Computed values

Within optPBE-vdW, the copper chromium iodide Cu2CrI6 (R3, rhombohedral) is found to have a V/N of 33.9 Å³ per atom.